plumbous oxide in Pnma, -1% biaxial strain in the (100) plane by r2SCAN+rVV10 => E_strained − E_unstrained 0.924 meV atom⁻¹, avg. in-plane stress (+ = tension) -0.799 GPa
titanium monoarsenide in P-6m2, -3% biaxial strain in the (0001) plane, other dimensions held by HSE06 => lowest q = 0 optical phonon frequency ν_opt (minus sign if imaginary) 277.8 cm^-1
Mn2WSi in Fm-3m by PET-OMAD-S (machine-learned potential) (remark: without LO-TO splitting) => highest phonon wavenumber at q = 0 (without LO–TO splitting) 327 cm^-1
CrSi2-type tantalum digermanide, at 5 GPa by r2SCAN => ΔV/V0 -2.854 %
TaSnS3Se in P3m1 by rev-vdW-DF2 => average volume per atom 22.1 A^3/atom
HfSe2Br2 in C2/m by r2SCAN+rVV10 => theoretical smallest direct gap 1.539 eV
InScDy2O in P4/mmm by SevenNet-l3i5 (machine-learned potential) => lowest q = 0 optical phonon frequency ν_opt (minus sign if imaginary) 43.90 cm^-1
MgLi2Br3Cl in Amm2 by PET-OMat-S (machine-learned potential) => VRH shear modulus G 13.41 GPa, Hill-averaged Young's modulus 33.04 GPa, Γ-point frequency of the computational cell's topmost phonon branch 332.9 cm^-1, ΔE_mix vs. Cmmm Li2MgBr4 and Cmmm Li2MgCl4 4.439 meV atom⁻¹, Poisson's ratio (Voigt–Reuss–Hill average) 0.232, longitudinal sound velocity vl (polycrystalline) 3.470 km/s
Cd3PbSe2Te2 in Amm2 by AK13 => relative permittivity εr (electronic contribution, averaged over directions) 7.090, n_avg (long-wavelength limit, mean over directions) 2.663
ZnAg2SiS4 in Pc by r2SCAN+D3(BJ)-ATM (remark: doubtful: it includes the strain energy of another functional's geometry) => enthalpy of formation -0.67 eV/atom
Hg2SiSe4 in I-4 by HSE06 => theoretical band gap 1.60 eV
W3Ti2Ta in P4/mmm by r2SCAN => enthalpy of formation 0.06 eV/atom